{"formula": "monoclinic HfO2", "sg": "P21/c", "case": "S on O's site, on the O site with 3 Hf neighbours at a mean 2.08 Å, net spin 1 μB at charge +1 and 0 μB at charge 0", "xc": "r2SCAN + one-dimensional multiphonon theory with HSE06 coupling", "remark": "it has rearranged away from the named sites; one charge is never the lowest (negative U); other routes probably dominate; such values missed their lab check badly, and real capture can be far faster", "direct multiphonon-emission cross section for conduction-band electron capture at room temperature, q = +1 [cm²]": 1.1e-23}